First-principles data

Zr (space group R-3m) was studied in r2SCAN, where its 400–700 nm absorption cross section per volume of a sphere in water in the small-particle limit equals 13 μm²/μm³ and its 700–1350 nm absorption cross section per volume of a sphere in water in the small-particle limit equals 4.2 μm²/μm³.
Within r2SCAN, YbAu2Si2 (space group I4/mmm) is found to have a 400–700 nm absorption cross section per volume of a sphere in water in the small-particle limit of 15 μm²/μm³ and a 700–1350 nm absorption cross section per volume of a sphere in water in the small-particle limit of 8.2 μm²/μm³.
Within r2SCAN, Rh9Ir2Pt (space group P4/mmm) is found to have a 400–700 nm absorption cross section per volume of a sphere in water in the small-particle limit of 6.5 μm²/μm³ and a 700–1350 nm absorption cross section per volume of a sphere in water in the small-particle limit of 1.5 μm²/μm³.
CaY (space group P-3m1) was studied in r2SCAN, where its 400–700 nm absorption cross section per volume of a sphere in water in the small-particle limit equals 28 μm²/μm³ and its 700–1350 nm absorption cross section per volume of a sphere in water in the small-particle limit equals 5.8 μm²/μm³.
Within r2SCAN, La2ScPd3Sn4 (space group P-4m2) is found to have a 400–700 nm absorption cross section per volume of a sphere in water in the small-particle limit of 19 μm²/μm³ and a 700–1350 nm absorption cross section per volume of a sphere in water in the small-particle limit of 6.4 μm²/μm³.
Within r2SCAN, Y2Au (space group Pnma) is found to have a 400–700 nm absorption cross section per volume of a sphere in water in the small-particle limit of 21 μm²/μm³ and a 700–1350 nm absorption cross section per volume of a sphere in water in the small-particle limit of 5.8 μm²/μm³.
Within r2SCAN, Nb10Ge6S (space group P-31m) is found to have a 400–700 nm absorption cross section per volume of a sphere in water in the small-particle limit of 14 μm²/μm³ and a 700–1350 nm absorption cross section per volume of a sphere in water in the small-particle limit of 4.1 μm²/μm³.
Sc2TaN3 (space group Pnma) was studied in r2SCAN, where its 400–700 nm absorption cross section per volume of a sphere in water in the small-particle limit equals 48 μm²/μm³ and its 700–1350 nm absorption cross section per volume of a sphere in water in the small-particle limit equals 2.7 μm²/μm³.
CaScNi2P2 (space group P-3m1) was studied in r2SCAN, where its 400–700 nm absorption cross section per volume of a sphere in water in the small-particle limit equals 23 μm²/μm³ and its 700–1350 nm absorption cross section per volume of a sphere in water in the small-particle limit equals 7.7 μm²/μm³.
Within r2SCAN, Hf2Ru5GaB2 (space group P4/mbm) is found to have a 400–700 nm absorption cross section per volume of a sphere in water in the small-particle limit of 8.9 μm²/μm³ and a 700–1350 nm absorption cross section per volume of a sphere in water in the small-particle limit of 6.5 μm²/μm³.
Rb2MgTlSb2 (space group Ibam) was studied in r2SCAN+rVV10, where its 400–700 nm absorption cross section per volume of a sphere in water in the small-particle limit equals 9.3 μm²/μm³ and its 700–1350 nm absorption cross section per volume of a sphere in water in the small-particle limit equals 5.0 μm²/μm³.
CuNb3Se6 (space group P63/mcm) was studied in r2SCAN, where its 400–700 nm absorption cross section per volume of a sphere in water in the small-particle limit equals 8.7 μm²/μm³ and its 700–1350 nm absorption cross section per volume of a sphere in water in the small-particle limit equals 2.2 μm²/μm³.
Within r2SCAN, Ni2Ir (space group P-3m1) is found to have a 400–700 nm absorption cross section per volume of a sphere in water in the small-particle limit of 11 μm²/μm³ and a 700–1350 nm absorption cross section per volume of a sphere in water in the small-particle limit of 2.9 μm²/μm³.
Within r2SCAN, Sr2Pd4GaAs3 (space group P-4m2) is found to have a 400–700 nm absorption cross section per volume of a sphere in water in the small-particle limit of 34 μm²/μm³ and a 700–1350 nm absorption cross section per volume of a sphere in water in the small-particle limit of 6.6 μm²/μm³.
Within r2SCAN, La4Au2O (space group Cmce) is found to have a 400–700 nm absorption cross section per volume of a sphere in water in the small-particle limit of 30 μm²/μm³ and a 700–1350 nm absorption cross section per volume of a sphere in water in the small-particle limit of 5.8 μm²/μm³.
Within r2SCAN, Ti4N3 (space group I4/mmm) is found to have a 400–700 nm absorption cross section per volume of a sphere in water in the small-particle limit of 20 μm²/μm³ and a 700–1350 nm absorption cross section per volume of a sphere in water in the small-particle limit of 4.9 μm²/μm³.
ZrRh4Zn2Sn (space group P4/mmm) was studied in r2SCAN, where its 400–700 nm absorption cross section per volume of a sphere in water in the small-particle limit equals 11 μm²/μm³ and its 700–1350 nm absorption cross section per volume of a sphere in water in the small-particle limit equals 4.6 μm²/μm³.
Pd6PtGe (space group Cmmm) was studied in r2SCAN, where its 400–700 nm absorption cross section per volume of a sphere in water in the small-particle limit equals 16 μm²/μm³ and its 700–1350 nm absorption cross section per volume of a sphere in water in the small-particle limit equals 4.0 μm²/μm³.
Ta2MoMn (space group Pmma) was studied in r2SCAN, where its 400–700 nm absorption cross section per volume of a sphere in water in the small-particle limit equals 9.7 μm²/μm³ and its 700–1350 nm absorption cross section per volume of a sphere in water in the small-particle limit equals 4.6 μm²/μm³.
Ag2Al (space group P21/m) was studied in r2SCAN, where its 400–700 nm absorption cross section per volume of a sphere in water in the small-particle limit equals 15 μm²/μm³ and its 700–1350 nm absorption cross section per volume of a sphere in water in the small-particle limit equals 3.4 μm²/μm³.
Within r2SCAN, Ba2Pt4GaSn3 (space group P-4m2) is found to have a 400–700 nm absorption cross section per volume of a sphere in water in the small-particle limit of 28 μm²/μm³ and a 700–1350 nm absorption cross section per volume of a sphere in water in the small-particle limit of 5.5 μm²/μm³.
ZrNiAl2 (space group Cmcm) was studied in r2SCAN, where its 400–700 nm absorption cross section per volume of a sphere in water in the small-particle limit equals 15 μm²/μm³ and its 700–1350 nm absorption cross section per volume of a sphere in water in the small-particle limit equals 4.3 μm²/μm³.
La2RhAuCd4 (space group Amm2) was studied in r2SCAN, where its 400–700 nm absorption cross section per volume of a sphere in water in the small-particle limit equals 15 μm²/μm³ and its 700–1350 nm absorption cross section per volume of a sphere in water in the small-particle limit equals 6.2 μm²/μm³.
Mg3Ag8 (space group C2/m) was studied in r2SCAN, where its 400–700 nm absorption cross section per volume of a sphere in water in the small-particle limit equals 29 μm²/μm³ and its 700–1350 nm absorption cross section per volume of a sphere in water in the small-particle limit equals 0.79 μm²/μm³.
VMnRuZn (space group F-43m) was studied in r2SCAN, where its 400–700 nm absorption cross section per volume of a sphere in water in the small-particle limit equals 9.4 μm²/μm³ and its 700–1350 nm absorption cross section per volume of a sphere in water in the small-particle limit equals 5.0 μm²/μm³.
Within r2SCAN, WPtAu (space group P4/nmm) is found to have a 400–700 nm absorption cross section per volume of a sphere in water in the small-particle limit of 13 μm²/μm³ and a 700–1350 nm absorption cross section per volume of a sphere in water in the small-particle limit of 3.3 μm²/μm³.
Within r2SCAN, BaIn2GaGe (space group Imm2) is found to have a 400–700 nm absorption cross section per volume of a sphere in water in the small-particle limit of 12 μm²/μm³ and a 700–1350 nm absorption cross section per volume of a sphere in water in the small-particle limit of 3.9 μm²/μm³.
Ti2RhAl (space group F-43m) was studied in r2SCAN, where its 400–700 nm absorption cross section per volume of a sphere in water in the small-particle limit equals 11 μm²/μm³ and its 700–1350 nm absorption cross section per volume of a sphere in water in the small-particle limit equals 1.9 μm²/μm³.
Within r2SCAN, Sc2Ni2Rh4P (space group I4/mmm) is found to have a 400–700 nm absorption cross section per volume of a sphere in water in the small-particle limit of 14 μm²/μm³ and a 700–1350 nm absorption cross section per volume of a sphere in water in the small-particle limit of 3.1 μm²/μm³.
Y2ScPtAu2In3 (space group Amm2) was studied in r2SCAN, where its 400–700 nm absorption cross section per volume of a sphere in water in the small-particle limit equals 15 μm²/μm³ and its 700–1350 nm absorption cross section per volume of a sphere in water in the small-particle limit equals 5.1 μm²/μm³.
YbAuSb (space group P63mc) was studied in r2SCAN, where its 400–700 nm absorption cross section per volume of a sphere in water in the small-particle limit equals 8.1 μm²/μm³ and its 700–1350 nm absorption cross section per volume of a sphere in water in the small-particle limit equals 4.3 μm²/μm³.
Within r2SCAN, Ca3AgZn2 (space group P4/mmm) is found to have a 400–700 nm absorption cross section per volume of a sphere in water in the small-particle limit of 39 μm²/μm³ and a 700–1350 nm absorption cross section per volume of a sphere in water in the small-particle limit of 4.2 μm²/μm³.